(11-20)-oriented Ga₂NP surface (R3m), 7.1 Å film | optB88-vdW (remark: doubtful: it includes the strain energy of another functional's geometry) | surface energy σ 0.66 J/m²
(0001)-oriented Y₂O₃ surface (R-3c), 10.1 Å film | GGA-PBE | surface energy σ 1.36 J/m²; vs measured: Y2O3 (cubic, Ia-3): mean surface energy = 1.66 J/m² (surface enthalpy)
(100)-oriented VTiO₄ surface (Pmn2₁), 7.4 Å film | PET-OMat-S (machine-learned potential) | surface energy σ 0.43 J/m²
(001)-oriented InCuNa₂P₂ surface (P-4m2), 7.1 Å film | PET-OMat-S (machine-learned potential) | surface energy σ 0.22 J/m²
PdNiIn3 (P3m1), (11-20) surface, 6.7 Å film | PET-OMat-S (machine-learned potential) | surface energy σ 0.77 J/m²
(10-10)-oriented CoRh surface (P6₃/mmc), 9.0 Å film | MACE-MPA-0 (machine-learned potential) | surface energy σ 2.03 J/m²
(100)-oriented ordered InSe₀.₅S₀.₅ surface (Pmn2₁), 8.1 Å film | MACE-MPA-0+D3(BJ) (machine-learned potential) | surface energy σ 0.35 J/m²
(010)-oriented ordered W₀.₄Mo₀.₆ surface (Fmmm), 8.9 Å film | PET-OMat-S (machine-learned potential) | surface energy σ 2.94 J/m²
(10-10)-oriented AlInO₃ surface (P6₃/mmc), 5.6 Å film | r2SCAN+rVV10 | surface energy σ 1.21 J/m²
(100)-oriented PbMg surface (Pmma), 16.0 Å film | GGA-PBE (remark: doubtful: it includes the strain energy of another functional's geometry) | surface energy σ 0.34 J/m²
(100)-oriented PdCo₃ surface (Imm2), 6.4 Å film | SevenNet-l3i5 (machine-learned potential) | surface energy σ 2.34 J/m²
(010)-oriented NiPtSi₂ surface (Pmn2₁), 10.8 Å film | r²SCAN (remark: doubtful: it includes the strain energy of another functional's geometry) | surface energy σ 1.91 J/m²
(001)-oriented CuMgO₂ surface (I4₁/amd), 9.1 Å film | LDA | surface energy σ 0.62 J/m²
(100)-oriented FeSr₂O₃Cl surface (P4/nmm), 3.9 Å film | MACE-MPA-0 (machine-learned potential) (remark: not the ground state) | surface energy σ 0.65 J/m²
(11-20)-oriented CrCuS₂ surface (R3m), 6.9 Å film | LDA (remark: doubtful: it includes the strain energy of another functional's geometry) | surface energy σ 0.91 J/m²
(001)-oriented W₂Ta surface (Fmmm), 20.3 Å film | GGA-PBEsol | surface energy σ 3.50 J/m²
InGaAsSb (P3m1), (11-20) surface, 4.3 Å film | LDA | surface energy σ 0.40 J/m²
TaRe (Cmmm), (100) surface, 11.0 Å film | PET-OMat-S (machine-learned potential) | surface energy σ 3.33 J/m²
(100)-oriented ZrSrO₃ surface (Pnma), 11.6 Å film | optB88-vdW (remark: doubtful: it includes the strain energy of another functional's geometry) | surface energy σ 1.48 J/m²
B20 CoSi (P213), (001) surface, 8.8 Å film | GGA-PBE (remark: doubtful: it includes the strain energy of another functional's geometry) | surface energy σ 1.87 J/m²
(100)-oriented NbTaAsP surface (Imm2), 10.1 Å film | GGA-PBEsol | surface energy σ 2.68 J/m²
(11-20)-oriented ordered In₀.₅Al₀.₅Sb surface (P3m1), 4.5 Å film | r2SCAN+D4 (remark: doubtful: it includes the strain energy of another functional's geometry) | surface energy σ 0.49 J/m²
CaCd2As2 (P-3m1), (11-20) surface, 4.5 Å film | BLYP (remark: doubtful: it includes the strain energy of another functional's geometry) | surface energy σ 0.38 J/m²
KMgNiO6I (P312), (11-20) surface, 5.2 Å film | r²SCAN | surface energy σ 0.93 J/m²